Calculated properties

When the 237Np Mössbauer spectrum of Na3NpO4 (Fmmm, orthorhombic) is calculated with r2SCAN meta-GGA, the isomer shift at Np nuclei (NpAl2 standard) is -34 mm/s.